DFT results

tetragonal Cd4Te2SeS (#82) / r2SCAN+rVV10 / magnetic moment per atom: 0.00 μB per atom
tetragonal CuY5Te4 (#87) / DFT-r2SCAN / magnetic moment per atom: 0.00 μB per atom
LuMoSi (Pnma) / DFT-r2SCAN / magnetic moment per atom: 0.00 μB per atom
hexagonal Zn3RuSc2 (#194) / DFT-r2SCAN / magnetic moment per atom: 0.00 μB per atom
cubic Fe16Ta6Si7 (#225) / DFT-PBEsol / magnetic moment per atom: 0.00 μB per atom
triclinic barium hexatitanate (BaTi6O13) (#2) / r2SCANh / magnetic moment per atom: 0.00 μB per atom
monoclinic ScB3O6 (#5) / r2SCAN+rVV10 / magnetic moment per atom: 0.00 μB per atom
trigonal TcMg2Sc3 (#164) / DFT-r2SCAN / magnetic moment per atom: 0.00 μB per atom
cubic Al6Cd4O13 (#217) / r2SCAN+rVV10 / magnetic moment per atom: 0.00 μB per atom
tetragonal GaLi2BS4 (#82) / r2SCAN+rVV10 / magnetic moment per atom: 0.00 μB per atom
tetragonal TlPd5As (#123) / DFT-r2SCAN / magnetic moment per atom: 0.00 μB per atom
tetragonal Au4GeO4 (#86) / DFT-r2SCAN / magnetic moment per atom: 0.00 μB per atom
rhombohedral CdSbAs (#160) / r2SCAN+rVV10 / magnetic moment per atom: 0.00 μB per atom
monoclinic Al4CdAs4S (#8) / DFT-r2SCAN / magnetic moment per atom: 0.00 μB per atom
K3Hg4F12 (Im-3) / r2SCAN+rVV10 / magnetic moment per atom: 0.00 μB per atom
pyrite-type platinum diantimonide (#205) / DFT-r2SCAN / magnetic moment per atom: 0.00 μB per atom